180°-twisted HfSe2 bilayer with AbC AcB stacking, compressed along the stacking direction at 2 GPa, stacking written bottom first, anions in caps
functional: rev-vdW-DF2
remark: not checked against measurements
electrostatic potential step (vacuum above minus below): 98.2 mV
interlayer shear mode of rigid layers: 16.2 cm-1
interlayer breathing mode of rigid layers: 37.8 cm-1
mean electrostatic potential at the upper layer's atoms minus the lower's: 80.9 mV

amorphous InGaZnO4 (cooled at 3 K/ps), Zn atom (bonded to 4 O; 2.85 Å from the defect) at interstitial H (charge +1; as a hydroxyl; nearest metals Zn at 2.5 Å, Zn at 2.6 Å, In at 2.7 Å, Zn at 2.9 Å and Zn at 3.0 Å)
functional: r2SCAN
remark: such values missed their lab check; a learned potential made the glass
quadrupole coupling C_Q of ⁶⁷Zn: 27.6 MHz
field-gradient asymmetry η: 0.43

As in place of one Ir atom 0.3 Å below the Al/Ir-terminated IrAl(110) surface, As relaxes off the site
functional: rev-vdW-DF2
remark: this method missed its lab check on pure metals
substitution energy (As taken from gaseous AsH3 minus 3/2 H2, Ir returned to solid Ir): 0.02 eV
segregation energy (from the like site 4.4 Å deep, negative if this site is favored): -2.67 eV

Si(111) whose top-layer Si atoms each carry one H, etch step (*Si)SiF3 + HF(g) + H2O(g) → *SiH + H2O(g) + SiF4(g) (HF breaking the last Si-Si back bond, with H2O as the proton's relay; once the site has reacted with 2 HF), cell area 1.15 nm²
functional: HSE06-D3(BJ)//r²SCAN+rVV10 with a CCSD(T) cluster correction
remark: not checked against measurements
co-adsorption energy of both molecules before reaction (negative if bound): -0.67 eV
reaction energy (from the separated reactants to the adsorbed products, before desorption): -1.47 eV